Simulation summary

| Crystal | Case | Method | Remark | Fermi level above the amorphous In2O3 VBM at which charge states +4 and +2 have equal formation energy [eV] |
|---|---|---|---|---|
| Hf_In with added H near the a-HfO2/a-In2O3 interface | 3.0 Å into the a-In2O3 from interface 1 | HSE06 | one site in one model; the glass itself may hold the carrier; includes a wider rearrangement of the stack; this method missed its lab check | 1.19 |